Simulation summary

With r²SCAN, we obtain for a (001) film of Ir2Ni (about 12 Å thick ({110} on the underlying cubic axes), with Cu for the outermost Ir) a density of states N(E) averaged over approximately E_F ± 0.2 eV of 1.190 states/eV per atom.

With GGA-PBEsol, we obtain for orthorhombic intermetallic Sr2Ag3Au3Ga8 (Immm, #71) a mean interatomic distance between gold and its 5 nearest neighbouring atoms of 2.634 Å.

With HSE, we obtain for the (10-11) rhombohedral intermetallic Ni6Ga8Al surface (R-3, #148) (11.1 Å slab) (remark: doubtful: it includes the strain energy of another functional's geometry) a surface energy of 1.7 J m-2.

Calculations on Cu at the Ru position (Cu_Ru) in tetragonal YRu2GeP (I4mm, #107) (1 out of 10) with r2SCAN+rVV10 yield a density of states N(E) averaged over approximately E_F ± 0.4 eV of 0.409 states/eV per atom.

Calculations on L21 TiCo2Ge with GGA-PBEsol yield a cell volume per atom of 12 Å³/atom.

Calculations on a 2D form of monoclinic MoVS4 (molybdenum vanadium sulfide) (Cm, #8) (1 ML) with r2SCAN+D3(BJ) yield a density of states N(E) averaged over approximately E_F ± 0.2 eV of 0.473 states/eV per atom.

Calculations on the (010) facet of monoclinic SrAgCrTe3 (strontium silver chromium telluride) (P21/m, #11) (8.4 Å slab) with TASK yield a CBM depth below vacuum of 4.5 eV.

Calculations on tetragonal intermetallic HfAg4Zn5 (P4/mmm, #123) with GGA-PBEsol yield a cell volume per atom of 16 Å³/atom.

With MACE-MPA-0 (machine-learned potential), we obtain for orthorhombic ScTeSe (Cmcm, #63) a cell volume per atom of 27 Å³/atom.

With HISS, we obtain for the (100) surface of KAg2PSe4 (I-42m) (10.3 Å film) (remark: doubtful: it includes the strain energy of another functional's geometry) a surface energy of 0.2 J m-2.

Calculations on a (100) film of Y2Pd2In (about 8 Å thick) with DFT-LDA yield a density of states N(E) averaged over approximately E_F ± 0.2 eV of 0.650 states/eV per atom.

With HISS, we obtain for N at the O position (N_O) (next to 2 As and 1 Ru) in tetragonal RuAsO4 (I41md, #109) (1 out of 16) a density of states N(E) averaged over approximately E_F ± 0.4 eV of 0.176 states/eV per atom.

With GGA-PBEsol, we obtain for Sn substituting for In in La3Ir8In (R3m) (1 in 4) an energy of substitution of 0.0 eV.

Calculations on monoclinic intermetallic Rh2Ni5Al7 (P2/m, #10) with r²SCAN yield a lattice parameter along the a axis of 6.545 Å, a cell parameter along the b axis of 2.886 Å and a cell length c of 9.131 Å.

Calculations on Zn at the Cu position (Zn_Cu) in tetragonal BaLaCuO4 (barium lanthanum copper oxide) (I4mm, #107) (1 out of 5) with PET-OMat-S (machine-learned potential) yield an energy of substitution of -1.2 eV.

Calculations on the neutral Ca vacancy (V_Ca) in a sheet of Sr2CaI6 (strontium calcium iodide) (supercell size: 45 atoms) with r²SCAN yield a net spin magnetic moment per cell of 2 μB and a maximum local spin moment of 0.416 μB.

Calculations on Si substituting for Be in zinc-blende BeSe (F-43m) (1 in 27) with HSE yield a calculated widest DOS gap near the Fermi level E_F of 1.625 eV and a calculated energy gap between occupied and unoccupied states of 0.906 eV. Measurements on undoped BeSe (F-43m) find a band gap of 4.2 eV.

Calculations on a thin (11-20)-oriented layer of Ca2AgAuAs2 (calcium silver gold arsenide) (roughly 9 Å in thickness, outermost Ag sites occupied by Cu) with GGA-PBEsol yield a mean NN distance of 2.595 Å, a distance between the outermost atomic planes of 7.048 Å and a first-neighbor distance from a substitutional site to the film's host atoms of 2.306 Å.

With HSE06+D3, we obtain for a sheet of Sn3O4 (P21/c) (2 layers) a CBM depth below vacuum of 2.8 eV.

With r²SCAN, we obtain for monoclinic RuNiGeSi (P21, #4) a lattice parameter along the a axis of 4.635 Å, a cell parameter along the b axis of 4.747 Å, a cell length c of 4.635 Å, a theoretical density of 8.483 g/cm^3, a mean NN distance of 2.375 Å and a ∠(a, c) of the conventional cell of 90.50 degrees.

With HSE, we obtain for a neutral Cu-on-Zn antisite in Mg3Cu2Zn2P4 (P-3m1) (33-atom cell, from the pure elements) (remark: doubtful: it includes the strain energy of another functional's geometry) a defect formation enthalpy ΔH_f of 0.1 eV.

With SCAN+rVV10, we obtain for the neutral K vacancy (V_K) (6-fold site) in triclinic K2N2O5 (P1, #1) (supercell size: 54 atoms) a net spin magnetic moment per cell of 1 μB and a maximum local spin moment of 0.127 μB.

Calculations on monoclinic Hf2ZrTiO2 (hafnium zirconium titanium oxide) (C2/m, #12) with PBEsol+DMFT yield a largest screened d-shell local moment in the paramagnetic phase of 0.071 μB, a largest unscreened (instantaneous) d-shell local moment of 1.534 μB and a mass enhancement m*/m of 1.086.

Calculations on a neutral Co-on-Pd antisite (Co_Pd) in monoclinic intermetallic CoPdNi2 (Cm, #8) (supercell size: 36 atoms) with SOGGA (remark: doubtful) yield a net spin magnetic moment per cell of 31.62 μB.

With HSE, we obtain for a neutral W interstitial in Ba2WInO6 (Fm-3m) (30-atom cell, from the pure elements) (remark: doubtful: it includes the strain energy of another functional's geometry) a defect formation enthalpy ΔH_f of 7.9 eV.

With HSE12, we obtain for monoclinic AgInSTe (Cc, #9) a calculated minimum direct band gap of 1.452 eV.

Calculations on the (110) tetragonal intermetallic Zr4Mn surface (I4/m, #87) (11.0 Å slab) with HSE (remark: doubtful: it includes the strain energy of another functional's geometry) yield a surface energy of 1.6 J m-2.

With BEEF-vdW, we obtain for orthorhombic Ru2Ge (ruthenium germanide) (Pnma, #62) a calculated band-gap energy of 0.0 eV.

With HSEsol, we obtain for triclinic GaSeTe (P1, #1) a directionally averaged hole effective mass (harmonic mean) of 0.374 m₀.

Calculations on AgCuAl2Te4 (I-42m) with SOGGA yield an E_f of -0.2 eV atom⁻¹.

With r²SCAN, we obtain for orthorhombic intermetallic SrPdNiGa5 (Imm2, #44) a lattice parameter along the a axis of 4.054 Å, a cell parameter along the b axis of 7.138 Å, a cell length c of 9.945 Å, a theoretical density of 6.939 g/cm^3, a mean NN distance of 2.507 Å and a separation of the closest pair of atoms of 2.263 Å.

With r²SCAN, we obtain for the (100) facet of orthorhombic K2PtAs2 (potassium platinum arsenide) (Cmcm, #63) (12.6 Å slab) an ionization energy of 2.1 eV.